PbSSnTe [C2/m] | SevenNet-l3i5 (machine-learned potential) | B0: 44 GPa
As₂Ga₃InSb₂ [P3m1] | GGA-PBEsol | B0: 56 GPa
BaCaSr₂Te₄ [Cmmm] | SevenNet-0 (machine-learned potential) | B0: 28 GPa
CoRh3Fe2Ga2 [Fmmm] | GGA-PBEsol | B0: 214 GPa
Ba₂La₂O₂S₂Se [C2/m] | HSE | B0: 38 GPa
Hf₂Si₂TiZr [Fmm2] | PET-OMAD-S (machine-learned potential) | B0: 123 GPa
VZn₃ [P6₃/mmc] | PET-OMat-S (machine-learned potential) | B0: 115 GPa
ClHOTh [R3̄m] | vdW-DF2 | B0: 44 GPa
NaAgPtH6 [P312] | GGA-PBEsol | B0: 32 GPa
HfMgRh₄Zn₂ [P4/mmm] | GGA-PBEsol | B0: 180 GPa
SiSr₂Zn [Amm2] | PET-OMAD-S (machine-learned potential) | B0: 33 GPa
Zn3Sb6Se2S [Cm] | rVV10 (remark: doubtful: it relaxed to a cell whose proportions differ from the given one's by over 8%) | B0: 33 GPa
Na2CdOTe [P4/mmm] | SevenNet-0 (machine-learned potential) | B0: 49 GPa
Ge₃Lu₄O₁₄Si [R3̄m] | MACE-MPA-0 (machine-learned potential) | B0: 207 GPa
Ba₄Bi₂CaO₂ [P4/mmm] | MACE-MPA-0 (machine-learned potential) | B0: 36 GPa
HgMgSe₄Zn₂ [R3m] | GGA-PBEsol | B0: 55 GPa
CuFeS [P4/nmm] | GGA-PBEsol (remark: doubtful) | B0: 73 GPa
ZrIr2Pt [P4/mmm] | PET-OMat-S (machine-learned potential) | B0: 246 GPa
HfIr₆Sc₄Ti [C2/m] | GGA-PBEsol | B0: 195 GPa
Ag₂CdSSnTe₃ [Cm] | GGA-PBEsol | B0: 47 GPa
MgCu2Zn [Fm-3m], on the lattice of MgAg2Zn | GGA-PBEsol | B0: 37 GPa
BaLa₂Se₄ [Fd3̄m] | PET-MAD-S 1.6 (machine-learned potential) | B0: 40 GPa
Al₅O₃P₃ [Pmm2] | SevenNet-0 (machine-learned potential) | B0: 70 GPa
NaPt₂S₃ [R3̄m] | GGA-PBEsol | B0: 40 GPa
AsBaIrO₆ [P312] | LDA | B0: 116 GPa
BeCu2Cl4 [I-42m] | GGA-PBEsol | B0: 33 GPa
AsCNbTi [P6₃mc] | PET-MAD-S 1.6 (machine-learned potential) | B0: 174 GPa
AgCuPbSe₄Zn [I4̄] | PET-OMat-S (machine-learned potential) | B0: 48 GPa
RuSiTi [Pnma] | r²SCAN | B0: 202 GPa
VMoP2 [Pmm2], 1 + 1 superlattice | PET-MAD-S 1.6 (machine-learned potential) | B0: 182 GPa
ZrSi [Fm-3m] | GGA-PBEsol | B0: 121 GPa
AgYAl [P63/mmc] | MACE-MPA-0 (machine-learned potential) | B0: 61 GPa